First-principles data

Calculations on holmium dititanate pyrochlore with r2SCAN yield a ΔE_f of -3.67 eV/atom.

Calculations on Y15CoO16(O2)8 [Cm] with PBE0 yield a ΔE_f of -2.93 eV/atom.

Calculations on hexagonal Hf2Zr2Al3 [P6/mmm] with r2SCAN yield a ΔE_f of -0.46 eV/atom.

Calculations on tetragonal Ba3Al2O6 [I4/mmm] with r²SCAN+rVV10 yield a ΔE_f of -3.08 eV/atom. Experimentally, Ba3Al2O6 (Pa-3) has a formation enthalpy of -845.58 kcal/mol (298 K).

Calculations on rhombohedral Zn2InGaO5 [R3m] with r2SCAN yield a ΔE_f of -1.82 eV/atom.

With r²SCANh, we obtain for triclinic Ga31O45(BO3) [P1] a ΔE_f of -2.03 eV/atom.

With r2SCAN, we obtain for Ti5Rh6Ge [P2/m] a ΔE_f of -0.82 eV/atom.

Calculations on triclinic Ba7CaNb4V4O24 [P1] with HSE06 yield a ΔE_f of -2.99 eV/atom.

Calculations on arsenopyrite (iron arsenide sulfide) with r²SCANh yield a ΔE_f of -0.23 eV/atom.

With HSE06, we obtain for orthorhombic lithium metagermanate [Cmc21] a ΔE_f of -2.04 eV/atom.

With r2SCAN, we obtain for tetragonal HfPt2Zn4 [I4/mmm] a ΔE_f of -0.37 eV/atom.

With rev-vdW-DF2, we obtain for trigonal CaZn2As2 [P-3m1] a ΔE_f of -0.69 eV/atom.

Calculations on thortveitite-type dimanganese diphosphate [C2/m] with r²SCAN+U yield a ΔE_f of -2.46 eV/atom.

Calculations on hexagonal Au2Sb3 [P63/mmc] with r²SCAN+D4 yield a ΔE_f of 0.07 eV/atom.

Calculations on orthorhombic Ag4Cd3Sn [Pmma] with r2SCAN yield a ΔE_f of -0.01 eV/atom.

Calculations on tetragonal Ca4Sb2Te [I-42d] with r2SCAN yield a ΔE_f of -1.44 eV/atom.

Calculations on orthorhombic Y3Ni2Ge3 [Cmcm] with r2SCAN yield a ΔE_f of -0.88 eV/atom.

Calculations on hexagonal Zr2CTe [P63/mmc] with LDA yield a ΔE_f of -1.03 eV/atom.

With r2SCAN, we obtain for rhombohedral BiMgO3 [R3] a ΔE_f of -1.78 eV/atom.

With r2SCAN, we obtain for Be2Ge2AsP3 [C2] a ΔE_f of -0.31 eV/atom.

Calculations on Bi3Ga5O12 [Ia-3d] with r2SCAN yield a ΔE_f of -1.78 eV/atom.

With r2SCAN, we obtain for orthorhombic NbRh [Pmma] a ΔE_f of -0.43 eV/atom.

With MS2, we obtain for orthorhombic LaPd2Al10 [Fmmm] a ΔE_f of -0.44 eV/atom.

Calculations on Ni8Zn [P-1] with r²SCAN+rVV10 yield a ΔE_f of -0.04 eV/atom.